Computed values

Within r²SCAN+rVV10, ThAuAl in P-62m, no. 189 is found to have a magnetization M of 0.0 Bohr magnetons per atom.